Computed values

Compound, Symmetry, System, Theory, Result
monoclinic ordered Ga0.25Al0.75As, P2/m, +2% biaxial strain in the (100) plane, DFT (PBE), lattice parameter a 5.977 angstrom; lattice parameter b 3.877 angstrom; c-axis lattice parameter 6.708 angstrom; density 4.811 g/cc; average nearest-neighbor distance 2.667 angstrom; shortest center-to-vertex distance in the As coordination polyhedron 2.647 angstrom
Al3B3N4As2, P3m1, on the lattice of Al3B3N4P2, PBE+D3(BJ), DOS within ~0.4 eV of EF 0.124 states/eV per atom